| Crystal | Case | Functional | Remark | Result |
|---|---|---|---|---|
| reaction Al(hfac)Cl* → AlCl* + hfac* on Al/Cu-terminated η2-CuAl(001) (axes b < c < a) | hfac: hexafluoroacetylacetonate | harmonic transition-state theory on rev-vdW-DF2 | this method missed its lab check on barriers; the saddle has no imaginary mode on a rigid slab; the barrier may be too low, as DFT didn't follow the whole path | log₁₀ of the forward rate constant k_f (s⁻¹) at 200 °C -4.5; log₁₀ of the forward rate constant k_f (s⁻¹) at 300 °C -1.4; log₁₀ of the forward rate constant k_f (s⁻¹) at 400 °C 0.9; log10 of the backward rate constant in site⁻¹ s⁻¹ at 300 °C and unit coverages 6.9 |
| Si₃H₈* → SiH₃SiH₂* + SiH₃* over NiSi(111) terminated by Ni and Si, Cl precoverage 6.9 nm⁻² | 1.16 nm² of surface per periodic cell | harmonic transition-state theory on rev-vdW-DF2 | this method missed its lab check on clean surfaces' barriers; an adsorbed state may be short-lived | log₁₀ of the forward rate constant k_f (s⁻¹) at 200 °C -8.8; log₁₀ of the forward rate constant k_f (s⁻¹) at 300 °C -5.3; log₁₀ of the forward rate constant k_f (s⁻¹) at 400 °C -2.8 |
| cleavage of MoO₂Cl₂* into MoO₂Cl* + Cl* on a tetragonal MoSi₂(112) slab terminated by Si and pre-covered by 6.5 CH₃ per nm² | 1.24 nm² of surface per periodic cell | harmonic transition-state theory on optB88-vdW//rev-vdW-DF2 | the same calculation in rev-vdW-DF2 missed its lab check on clean surfaces' barriers; the surface itself rearranges; the layer rearranges into a higher form than its reference, and a lower one may exist; it may split as it lands; the layer has a lower arrangement that the search missed; may include a further rebuilding of the surface; may be too fast, as any rise to the separated fragments isn't counted | log₁₀ of the forward rate constant k_f (s⁻¹) at 200 °C 11.2; log₁₀ of the forward rate constant k_f (s⁻¹) at 300 °C 11.4; log₁₀ of the forward rate constant k_f (s⁻¹) at 400 °C 11.6 |
| surface reaction BH₂N(C(CH₃)(NCH(CH₃)₂))(CH(CH₃)₂)(ads) → BHN(C(CH₃)(NCH(CH₃)₂))(CH(CH₃)₂)(ads) + H(ads) on Cu(111) | - | harmonic transition-state theory on r2SCAN+rVV10//rev-vdW-DF2 | the same calculation in rev-vdW-DF2 missed its lab check on barriers; a lower, chelated state may have been missed | log₁₀ of the forward rate constant k_f (s⁻¹) at 200 °C 7.7; log₁₀ of the forward rate constant k_f (s⁻¹) at 300 °C 8.7; log₁₀ of the forward rate constant k_f (s⁻¹) at 400 °C 9.4 |